[DFT (LDA)] Mg2HgPb (Fm-3m), constrained to the Mg2HgGe lattice: computed band gap = 0.00 eV
[PBE0] BeCu2SiS4 (I-42m): computed band gap = 3.42 eV